DFT results

With LAK, we obtain for an orthorhombic Hf₀.₅Zr₀.₅O₂ MIM capacitor with (001)-oriented W electrodes and one Zr replaced by La (8.1 Å from the electrode's outer plane at interface 2, in the orthorhombic Hf0.5Zr0.5O2, at a site bonded to 7 O, 7.5×10¹³ per cm²) (remark: one site in one model; not checked against measurements) a formation energy at the electrode's Fermi level (against double hcp La and hcp Zr) of 0.55 eV. With transition-state theory on r2SCAN+rVV10, we obtain for the reaction C2H5O* → C2H4 + OH* at a full inhibitor layer of ethanol (bound by EtOH + OH* → C2H5O* + H2O; 3.4 per nm²) on Mo native oxide, modeled as a-MoO₃ with 4.1 OH/nm² (1.46 nm² cell) (remark: this method missed its lab check on layers' densities and losses; from a constrained structure, not a true saddle; one patch of a glass that a learned potential made; the loss may only thin the layer; with estimated vibrations) a log10 of the net rate per site in s⁻¹, ignoring competing reactions (150 °C) of -4.0, a log10 of the net rate per site in s⁻¹, ignoring competing reactions (250 °C) of -0.7, a log10 of the net rate per site in s⁻¹, ignoring competing reactions (350 °C) of 1.6 and a log10 of the net rate per site in s⁻¹, ignoring competing reactions (450 °C) of 3.2. With CCSD(T)//ωB97X-D3(BJ), we obtain for gaseous CH2Cl (name: chloromethyl radical) (remark: not checked against measurements) a vertical ionization energy of 8.80 eV, a vertical electron affinity of 0.01 eV and an anion vertical detachment energy of 1.56 eV. Calculations on an O vacancy near the interface of amorphous SiO2 on amorphous InGaZnO4 (3.1 Å into the amorphous InGaZnO4 from interface 2, total charge +1, reaction: H in the O vacancy → the vacancy + H on a nearby anion) with HISS + transition-state theory with a kT/h prefactor (remark: one path at one site in one model; the products have a lower arrangement; not checked against measurements) yield a log10 of the zero-point-corrected reverse rate per second (at 125 °C) of 6.4 and a log10 of the zero-point-corrected reverse rate per second (at 400 °C) of 9.3. Calculations on the removal of one surface atom as SiHF2(g) on HF-covered Si(110):H (one H atop each top-layer Si atom, 1.6 adsorbed HF per nm²) (1.25 nm² cell) with RPBE//r2SCAN+rVV10 (remark: not checked against measurements; a rebuilt layer, which a real surface needn't reach; an upper bound) yield a removal energy (at the easiest site found, with any ligands taken from the surface) of 2.43 eV. Calculations on B on Al's site next to Be on Al's site in wurtzite AlN (P63mc) (charge -1, C1 symmetry, local vibrational mode: the only one, in a phonon gap) with DFT (r2SCAN) (remark: its lab check passed, but had no case like this) yield an isotope shift of the harmonic wavenumber (¹⁰B in place of ¹¹B at the defect's B) of 3.0 cm-1. With r2SCAN+rVV10, we obtain for the reaction H2O(g) → OH* + H* (dissociative adsorption) at neighbouring atoms of two dimers in one row (bare Ge and bare Ge) on clean (001) surface of silicon with 2×1 periodicity (2.36 nm² cell) (remark: this method missed its lab check on barriers; a state with two lone dangling bonds may have a lower, spin-polarized form; the adsorbed state is at another site) an activation barrier (from the adsorbed state) of 1.06 eV. With r2SCAN with semicore states, we obtain for an O atom (bonded to 1 In, 1 Ga and 1 Zn at 1.85 to 2.16 Å) (the lower in coupling of 2 such) in amorphous oxide with a metal composition of In:Ga:Zn = 3:2:1 (defect-free, quenched sample 1) (remark: such values missed their lab check; a learned potential made the glass) a quadrupole coupling C_Q of ¹⁷O of 5.57 MHz.